{"compound": "gas-phase reaction Cu(guan)2 → Cu(guan) + guan", "system": "guan: N,N'-diisopropyl-2-dimethylamidoguanidinato", "method": "a collision-limit estimate on ωB97M(2)//PBE0-D3(BJ)", "remark": "not checked against measurements", "log10 of an upper bound on the high-pressure rate constant in s⁻¹ (200 °C)": -8.8, "log10 of an upper bound on the high-pressure rate constant in s⁻¹ (300 °C)": -3.5, "log10 of an upper bound on the high-pressure rate constant in s⁻¹ (400 °C)": 0.1}
{"compound": "hydroxylated (0001) surface of α-Al₂O₃ with a bridging OH density of 15.3 nm⁻²", "system": "Si atom (bonded to 2 F, and to O of the surface) of intact adsorbed SiF2, areal coverage of 0.73 per square nanometer", "method": "HSE06 ΔSCF on r2SCAN+rVV10 geometries", "remark": "not checked against measurements", "core-level Si 2p3/2 binding-energy shift (relative to Si bonded to 2 F in gaseous SiF2) [eV]": -4.09}
{"compound": "Si dangling bond (backed by three O) near the interface of nitrided SiO2 on Si0.75Ge0.25(110) strained to Si", "system": "6.1 Å into the amorphous SiO2 from interface 1, total charge 0, reaction: Si• + H2 → Si-H + H", "method": "RPBE", "remark": "one path at one site in one model; the same calculation in HSE06 missed its lab check", "forward barrier [eV]": 0.55, "reverse barrier [eV]": 0.02, "reaction energy (final less initial state) [eV]": 0.53}
{"compound": "amorphous GaZnO_x (Ga/Zn = 2/1)", "system": "O atom (neighbours Ga at 1.84 Å (which has 4 O), Ga at 1.86 Å (4 O), Ga at 2.03 Å (5 O); 2.8 Å from the defect) at interstitial H (charge -1; as H on metal; nearest metals Ga at 1.6 Å, Zn at 1.8 Å, Ga at 2.9 Å, Ga at 3.2 Å and Zn at 3.2 Å)", "method": "LAK on r2SCAN geometries", "remark": "such values missed their lab check; a learned potential made the glass; usually not the lowest form at this charge; includes a lasting rearrangement of the glass", "quadrupole coupling C_Q of ¹⁷O [MHz]": 4.33, "field-gradient asymmetry η": 0.82}
{"compound": "gas-phase reaction Al(CH3)ClI → AlI + CH3Cl", "method": "RPBE//PBE0-D3(BJ)", "remark": "the same calculation in ωB97M-V missed its lab check on main-group barriers", "activation enthalpy at 298 K (one step) [kJ/mol]": 373.6}
{"compound": "SOCl₂/Si(100)-(2×1)-Cl (one Cl bonded to each dimer atom)", "system": "coverage 0.85 per nm², reacted: split into SCl2 (unbound) and O (on Si), 1 S-O bond opened", "method": "RPBE-D3//r2SCAN+rVV10", "remark": "not checked against measurements; other products may be lower", "reactive adsorption energy from the gas (negative if exothermic) [eV]": -2.01}
{"compound": "gaseous SiMeF⁺", "system": "doublet, cation of: fluoro(methyl)silicon", "method": "ωB97X-D3(BJ)", "zero-point energy [eV]": 1.044, "lowest harmonic wavenumber [cm-1]": 120, "highest harmonic wavenumber [cm-1]": 3191}
{"compound": "acac adsorbed on Al/Rh-terminated RhAl(110)", "system": "acac: acetylacetonate", "method": "RPBE//rev-vdW-DF2", "remark": "the same calculation in rev-vdW-DF2 missed its lab check", "formation energy (against CH4(g), H2O(g) and H2(g)) [eV]": 6.42}
{"compound": "gaseous MoCpH(CO)3⁻", "system": "rearranged, anion of: tricarbonyl(cyclopentadienyl)hydridomolybdenum", "method": "ωB97M-V//ωB97X-D3(BJ)", "ground-state spin multiplicity": 2}
{"compound": "the reaction cyclo[CCCH(O)CCHCH]* → CCHCHCCCHO* on Mo(111)", "method": "rev-vdW-DF2", "remark": "this method missed its lab check", "activation barrier from the adsorbed reactant [eV]": 0.19}
{"compound": "near-interface V_O, SiO₂ on the polar faces of GaN", "system": "3.0 Å into the amorphous SiO2 from interface 1, the Ga face, (0001), of GaN against SiO2, total charge 0, reaction: Si-Si + H2 → Si-H + H-Si", "method": "DFT-HSE06", "remark": "one path at one site in one model; may include a change elsewhere in the stack; not checked against measurements", "energy of the initial state relative to the neutral site alone and H2 in the gas [eV]": 0.11, "energy of the transition state relative to the neutral site alone and H2 in the gas [eV]": 2.75, "energy of the final state relative to the neutral site alone and H2 in the gas [eV]": 0.02}
{"compound": "gaseous Ni(C5Me5)2", "method": "PBE0-D3(BJ)", "dipole moment [D]": 0.00, "HOMO energy [eV]": -4.34, "calculated HOMO-LUMO gap [eV]": 4.02, "zero-point energy [kJ/mol]": 1163.8, "standard entropy at 298 K [J/(mol K)]": 707, "harmonic wavenumber of the strongest infrared band [cm-1]": 3033}
{"compound": "OH-covered wurtzite CoO(0001) (5.7 bridging OH/nm²) as a model for the native oxide on Co", "system": "reaction Ru(tmm)(CO)3 → Ru(tmm)(CO)2* + CO (Ru(tmm)(CO)3 = tricarbonyl(trimethylenemethane)ruthenium) at a full inhibitor layer of acetylacetone (enol) (bound by Hacac + OH* → C5H7O2* + H2O; 2.8 per nm²), less one molecule per cell,, in-plane cell area 1.40 nm², pressure of the gas 10 Pa", "method": "transition-state theory on rev-vdW-DF2//r2SCAN+rVV10", "remark": "not checked against measurements; from a constrained structure, not a true saddle; this method nearly closes the oxide's gap; with estimated vibrations", "log10 of the rate constant of the reaction from the adsorbed state in s⁻¹ (250 °C)": -3.2}
{"compound": "a-InGaZnO₄ (cooling rate 3 K/ps)", "system": "O atom (bonded to 1 In and 2 Ga; 3.81 Å from the defect) at interstitial H (charge -1; as a hydroxyl; nearest metals Ga at 2.3 Å, Ga at 2.5 Å, In at 2.7 Å, In at 2.9 Å and Ga at 2.9 Å)", "method": "DFT-r2SCAN", "remark": "not checked against measurements; a learned potential made the glass; it may ionize in a larger cell; metals trap two of the electrons, and in HSE06 such forms are almost never as stable as charge +1; includes a lasting rearrangement of the glass; without the cell's charged background, about 0.2 eV higher per unit of positive charge; with the core hole its sign may differ", "initial-state O 1s binding-energy shift (relative to its element's mean in the defect-free film) [eV]": 0.28, "initial-state O 1s binding-energy shift (relative to the same atom without the defect) [eV]": 0.23}
{"compound": "SrTiO₃ (perovskite, 8 f.u. cell, 4 Ba in place of Sr)", "system": "one quasi-random cell, (001) film at -1% biaxial strain, space group P42mc", "method": "DFT (LDA)", "remark": "not checked against measurements; for one orientation of the dopants", "strain energy relative to the stress-free cell [meV per formula unit]": 8.4, "mean in-plane stress (positive if tensile) [GPa]": -2.9}
{"compound": "amorphous WO₃ with an OH density of 4.1 nm⁻², as a model of native W oxide", "system": "reaction Ru(EtCp)2 → Ru(EtCp)* + EtCp* (Ru(EtCp)2 = bis(ethylcyclopentadienyl)ruthenium), in-plane cell area 1.46 nm², pressure of the gas 10 Pa", "method": "transition-state theory on HSE06-D3(BJ)//r2SCAN+rVV10", "remark": "r2SCAN+rVV10 missed its lab check on sticking probabilities; a higher saddle may lie on the way; one patch of a glass that a learned potential made; the product can fall back, so it assumes a further step that takes 1 s; the saddle covers only part of the step; with estimated vibrations", "log10 of the net rate per site in s⁻¹, ignoring competing reactions (150 °C)": -26.6, "log10 of the net rate per site in s⁻¹, ignoring competing reactions (250 °C)": -24.1, "log10 of the net rate per site in s⁻¹, ignoring competing reactions (350 °C)": -22.5, "log10 of the net rate per site in s⁻¹, ignoring competing reactions (450 °C)": -21.4}
{"compound": "amorphous In-Ga-Zn oxide (In:Ga:Zn = 2:2:1)", "system": "O atom (bonded to 1 In, 1 Ga and 2 Zn at 1.91 to 2.29 Å), defect-free, quenched sample 4", "method": "r2SCAN with semicore states", "remark": "such values missed their lab check; a learned potential made the glass", "quadrupole coupling C_Q of ¹⁷O [MHz]": -3.49}
{"compound": "cyclo[C(CCHO)CCHCHCH]* → cyclo[C(CCH)CCHCHCH]* + O* on Rh(211)", "method": "rev-vdW-DF2", "remark": "not checked against measurements", "reaction energy (each species adsorbed separately) [eV]": -0.21}
{"compound": "amorphous Si3N4 with 4.3 NH2 and 4.3 NH per nm², carrying the product of Mo(cht)(CO)3 → Mo(cht)(CO)2* + CO", "system": "reaction Mo(cht)(CO)2* + H2 → MoH(CO)2(cht·H)*, 1.16 nm² cell, gas at 10 Pa", "method": "transition-state theory on HSE06-D3(BJ)//r2SCAN+rVV10", "remark": "not checked against measurements; a lower path may exist; its edge-sharing tetrahedra may be unusually reactive; one patch of a glass that a learned potential made; the product can fall back, so it assumes a further step that takes 1 s; the slab has a lower form", "log10 of the net rate per site in s⁻¹, ignoring competing reactions (150 °C)": -14.5, "log10 of the net rate per site in s⁻¹, ignoring competing reactions (250 °C)": -13.8, "log10 of the net rate per site in s⁻¹, ignoring competing reactions (350 °C)": -13.4, "log10 of the net rate per site in s⁻¹, ignoring competing reactions (450 °C)": -13.0}
{"compound": "a-SiO₂/β-Ga₂O₃(2̄01)", "system": "Si atom (bonded to 4 O at 1.60 to 1.63 Å; 6.0 Å into the amorphous SiO2 from the interface) in a stack", "method": "HSE06 ΔSCF", "remark": "atoms' shifts narrowly missed their lab check; one small model of the interface; the frozen core made Si's shifts 12% too large in test molecules", "core-level Si 2p binding-energy shift (relative to the mean line inside the amorphous SiO2) [eV]": -0.12}
{"compound": "polar Pca2₁ phase of ZrO₂ with 6.25 cat.% Zn and compensating vacancies on 3.12% of O sites", "system": "zero pressure, single Zr₃₀Zn₂O₆₂ SQS realization, uniform (no nucleation or domain walls) switching via Pbcm with through-plane O displacement past the cations", "method": "HSE06 on r2SCAN+rVV10 geometries", "remark": "includes an atom's hop to another site", "calculated band gap (at the transition state) [eV]": 4.79}
{"compound": "single Ag atom on freestanding 1T-SnS₂ monolayer with one S vacancy in the top S layer", "method": "RPBE on r2SCAN+rVV10 geometries", "remark": "not checked against measurements", "barrier to pass through the sheet from where it lands (from above) [eV]": 1.46, "barrier to pass through the sheet from where it lands (from below) [eV]": 1.50}
{"compound": "clean (0001) surface of ruthenium", "system": "reaction [C4H10O3P]* + MoCl5 → Cl* + [C4H10O3P]MoCl4* at a full inhibitor layer of butylphosphonic acid (bound by BuPO3H2 → PC4H10O3* + ½ H2; 5.7 per nm²), less one molecule per cell,, in-plane cell area 1.57 nm², pressure of the gas 10 Pa", "method": "transition-state theory on optB88-vdW//r2SCAN+rVV10", "remark": "not checked against measurements; each molecule is taken to wait as the bound ion; from a constrained structure, not a true saddle; includes a rearrangement of the surface; the adsorbed precursor is ionized, so this holds only at about one per cell; the reference layer relaxed to a lower form; the top may be a constrained point on the way into the layer; with estimated vibrations", "Arrhenius activation energy of the reaction from the adsorbed state (400 °C) [eV]": 1.17, "log10 of the rate constant of the reaction from the adsorbed state in s⁻¹ (400 °C)": 3.4}
{"compound": "Al2O3/SiO2 on Si(001)", "system": "mean line of the regular O atoms inside the amorphous Al2O3 in a stack", "method": "HSE06 ΔSCF", "remark": "one small model of the interface; includes this model's interface dipole", "core-level O 1s binding energy (from the valence band maximum of Si, calibrated to one measured line) [eV]": 531.64}
{"compound": "amorphous ZrF₄ (a-ZrF₄)", "system": "reaction Zr(CH3)* + 3 F* → Zr vacancy + ZrF3(CH3)(g) at a top Zr atom (originally bonded to 6 F), A = 1.39 nm² per surface cell", "method": "rev-vdW-DF2//r2SCAN+rVV10", "remark": "not checked against measurements; one site of one small amorphous model", "desorption energy of the etch product [eV]": 2.28}
{"compound": "CoSi₂(111) (bare, Si-Co-Si termination)", "system": "MoO2Cl2 adsorbed, slab cell with a surface area of 1.10 nm²", "method": "RPBE//r2SCAN+rVV10", "remark": "not checked against measurements; the adsorbed molecule has a nearly broken bond", "molecular adsorption energy (negative if bound) [eV]": -1.15}
{"compound": "amorphous indium gallium zinc oxide with an atomic ratio of In:Ga:Zn = 1:2:1", "system": "O atom (neighbours Ga at 1.87 Å (which has 3 O), Zn at 1.96 Å (4 O), Zn at 2.08 Å (4 O), In at 2.18 Å (6 O); 2.85 Å from the defect) at an O vacancy (charge +1; the missing O was bonded to 3 Ga; nearest metals Ga at 1.8 Å, Ga at 1.9 Å, Ga at 2.1 Å, Zn at 2.7 Å and Ga at 3.6 Å)", "method": "LAK on r2SCAN geometries", "remark": "not checked against measurements; a learned potential made the glass; this form is never the stable one in HSE06", "isotropic ¹⁷O hyperfine coupling [MHz]": -60.4, "principal ¹⁷O hyperfine value (smallest in size) [MHz]": -49.2, "principal ¹⁷O hyperfine value (middle in size) [MHz]": -49.3, "principal ¹⁷O hyperfine value (largest in size) [MHz]": -82.6}
{"compound": "aqueous-phase association [Sb(OH)₃] + HF ⇌ [SbF(OH)₂(H₂O)]", "method": "ωB97M-V/SMD//B3LYP-D4 with no outer waters", "remark": "not checked against measurements, and ωB97M-V/SMD's mean absolute error on binding constants is 8.1 log units", "log10 of the equilibrium constant at 25 °C": 5.3, "standard Gibbs energy of reaction at 25 °C [kJ/mol]": -30.2}
{"compound": "amorphous indium gallium zinc oxide with an atomic ratio of In:Ga:Zn = 2:1:1", "system": "In atom (neighbours O at 2.13, 2.16, 2.28, 2.29 and 2.39 Å; nearest metal Ga at 3.21 Å; 1.94 Å from the defect) with the most spin in its sphere at an O vacancy (charge +1; the missing O was bonded to 3 In and 1 Ga; nearest metals In at 1.9 Å, In at 2.0 Å, Ga at 2.4 Å, In at 2.8 Å and Zn at 3.3 Å)", "method": "DFT-r2SCAN", "remark": "not checked against measurements; a learned potential made the glass; it may ionize in a larger cell; this method's Ga and In couplings were 30 to 70% too small in two measured radicals; the isotropic part lacks core polarization; this form is never the stable one in HSE06", "isotropic ¹¹⁵In hyperfine coupling [MHz]": 3939, "principal ¹¹⁵In hyperfine value (smallest in size) [MHz]": 3874, "principal ¹¹⁵In hyperfine value (middle in size) [MHz]": 3876, "principal ¹¹⁵In hyperfine value (largest in size) [MHz]": 4067}
{"compound": "CH₃CH₂CH(ads) → CH₃CH₂C(ads) + H(ads) on Si-terminated tetragonal MoSi₂(112)", "method": "r2SCAN+rVV10//rev-vdW-DF2", "remark": "not checked against measurements", "reaction energy (each species adsorbed separately) [eV]": -0.37}
{"compound": "Ru_5 on clean rutile TiO₂(110)", "system": "lowest-energy flat-lying configuration", "method": "r2SCAN+rVV10", "remark": "depends on the slab's thickness", "shortest Ru-Ru distance within the cluster [Å]": 2.38, "shortest distance to a surface O atom [Å]": 2.07, "net Bader charge on the cluster [e]": 1.20, "net Hirshfeld spin moment on the cluster [μB]": 1.7, "adhesion energy against the free cluster frozen in this shape (positive if bound) [eV]": 7.69}
{"compound": "monoclinic ZrO2", "space_group": "P21/c", "system": "Cu on Zr's site", "method": "DFT-HSE06", "distance from the Cu atom to its nearest neighbour, O (charge -1) [Å]": 1.81, "displacement of the Cu atom from the lattice site (charge -1) [Å]": 0.81, "distance from the Cu atom to its nearest neighbour, O (charge -2) [Å]": 1.90, "displacement of the Cu atom from the lattice site (charge -2) [Å]": 0.69, "distance from the Cu atom to its nearest neighbour, O (charge -3) [Å]": 1.95, "displacement of the Cu atom from the lattice site (charge -3) [Å]": 0.91}